{"formula": "Ta2NbO8", "sg": "C2/m", "case": "interstitial Li atom", "xc": "r2SCAN", "volume that one added Li atom takes up [Å³]": 0.6, "change of the cell's net moment with one Li atom added [μB]": 0.00}